DFT results

Formula & Space group & System & Functional & Remark & Result \\
\hline
ordered Mg$_{0.5}$Zn$_{0.5}$Hf$_{0.5}$Zr$_{0.5}$(110) surface & P4mm, tetragonal & 4.4 Å slab & EV93 & - & density of states within about 0.2 eV of the Fermi level 1.206 states/eV per atom \\
Al12MoW2Ti & Pmm2, orthorhombic & O_i[0], 32-atom simulation cell & HSEsol+SOC & - & density of states within about 0.4 eV of the Fermi level 0.215 states/eV per atom \\
CoNi$_3$Pt$_4$Si$_8$ & Pm, monoclinic & Pt-site Zn (site 1 of 4), site fraction 1/8 & r2SCAN+rVV10 & - & density of states within about 0.4 eV of the Fermi level 0.266 states/eV per atom \\
Pd$_2$Se$_3$ & Cmcm, orthorhombic & nanosheet, 1 ML & TASK & - & ionization energy 4.83 eV \\
GaOSc$_3$(10$\bar{1}$0) surface & P6$_3$/mmc, hexagonal & 15.8 Å slab & HSEsol & doubtful: it includes the strain energy of another functional's geometry & surface energy 1.38 J/m² \\
Ge$_7$S$_3$SeTe$_3$ & P1, triclinic & Ge-site Sb (next to 1 S and 2 Se), site fraction 1/14 & HSE & doubtful: it includes the strain energy of another functional's geometry & substitution energy 0.35 eV \\
Ge$_2$La$_3$Pt$_4$ & C2/m, monoclinic & neutral Ge self-interstitial, supercell size: 27 atoms, reference: pure elements & HSE & doubtful: it includes the strain energy of another functional's geometry & formation energy -0.05 eV \\
AsCdPSr$_2$(110) surface & Cmc2$_1$, orthorhombic & 12.6 Å slab & MS0 & doubtful: it includes the strain energy of another functional's geometry & surface energy 0.89 J/m² \\
AlCd$_3$InO$_6$ & R3m, rhombohedral & neutral O vacancy (site 6 of 6), supercell size: 33 atoms, reference: pure elements & r²SCAN & - & formation energy 3.75 eV \\
Ba$_3$Cu$_2$O$_9$Ru & P$\bar{3}$m1, trigonal & neutral Ba vacancy (site 1 of 2), supercell size: 30 atoms, reference: pure elements & HSE & doubtful: it includes the strain energy of another functional's geometry & formation energy 9.59 eV \\
Cs3RbAu2P2 & Pm & - & HSE & - & theoretical band gap 1.36 eV \\
ordered GaAs$_{0.5}$Sb$_{0.5}$(100) surface & Pmn2$_1$, orthorhombic & 4.2 Å slab & GGA-PBEsol & - & surface energy 0.49 J/m² \\
CoSn$_4$(101) surface & P4/nbm, tetragonal & 8.3 Å slab & GGA-PBEsol & - & density of states within about 0.2 eV of the Fermi level 0.640 states/eV per atom \\
ordered Cd$_{0.5}$Hg$_{0.5}$Se$_{0.5}$Te$_{0.5}$ & P3m1, trigonal & neutral antisite Cd on the Hg sublattice (next to 4 Te), supercell size: 48 atoms, reference: pure elements & vdW-DF2 & doubtful: it includes the strain energy of another functional's geometry & formation energy -1.08 eV \\
Al$_2$Ge$_2$O$_8$Sr(10$\bar{1}$1) surface & P$\bar{3}$, trigonal & 11.9 Å slab & vdW-DF3-opt1 & - & ionization energy 6.21 eV \\
CuSc$_3$(010) surface & Immm, orthorhombic & 9.5 Å slab & r2SCAN+D3(BJ) & - & density of states within about 0.2 eV of the Fermi level 1.580 states/eV per atom \\
Mg3Cd2Zn3O8 & Cm & Cl substituting for O (site 4 of 8), 1 in 16 & MVS & - & theoretical widest gap near the Fermi level 1.055 eV; theoretical gap between filled and empty levels 0.000 eV \\
Zr3O & - & (11-20) film, about 11 Å thick, with Ti for the outermost Zr & HISS & - & magnetic moment 0.37 μB per atom \\
IrCo11 & P-6m2 & - & MACE-MPA-0 (machine-learned potential) & - & formation energy 0.04 eV per atom \\
Ag$_3$Au$_4$La$_2$ & Fmmm, orthorhombic & - & GGA-PBEsol & without LO-TO splitting & highest zone-center phonon 230 cm⁻¹ \\
Ir2Si & Pnma & Ru substituting for Ir (site 1 of 2), 1 in 16 & HSE & - & density of states within about 0.4 eV of the Fermi level 0.295 states/eV per atom \\
LaTi2Ga4 & I4/mmm & (100) surface, 10.3 Å film & HSE & - & density of states within about 0.2 eV of the Fermi level 0.757 states/eV per atom \\
Co$_2$CuMnN & P2/m, monoclinic & Cu-site Ni, site fraction 1/6 & r2SCAN+rVV10 & - & density of states within about 0.4 eV of the Fermi level 0.558 states/eV per atom; spin polarisation near the Fermi level -54.66 %; net spin moment of the cell 40.4 μB; largest spin moment on one atom 3.242 μB \\
Al$_4$CuRu(101) surface & P4/mmm, tetragonal & 13.4 Å slab & DFT-LDA & - & work function 4.48 eV \\